harmonic transition-state theory on optB88-vdW//rev-vdW-DF2 gives the reaction Mo((CH3)3CN)2Cl2* → Mo((CH3)3CN)Cl2* + (CH3)3CN* on Mo(110) (remark: the same calculation in rev-vdW-DF2 missed its lab check on barriers; a bond is so stretched that an adsorbate may be little more than its pieces; the barrier may be far too high, as the path may not begin at the reactant's lowest pose; it probably has a faster way to split; further bonds break past the saddle) a log10 of the reverse rate coefficient in s⁻¹ per surface site at 300 °C, for unit coverages of the reacting species of 3.3.